Simulation summary

initially bare Ru(0001), after adsorbing 1.3 N per nm², 0.76 nm² cell by r2SCAN+rVV10 (remark: from a provisional projection) → avg. ICOHP (Ru–Ru back bonds, intact), before modification, surface Ru binding 1 added N -1.57 eV, mean ICOHP of the intact Ru–Ru back bonds after modification, for surface Ru bonded to 1 added N -1.34 eV